{"formula": "F6MoSr", "sg": "I4/m", "case": "-2% uniaxial strain along [110]", "xc": "vdW-DF-C09", "density of states N(E) averaged over approximately EF ± 0.2 eV [states/eV per atom]": 0.950, "spin polarization near the Fermi level [%]": 100, "largest atomic spin magnetic moment [Bohr magnetons]": 1.616}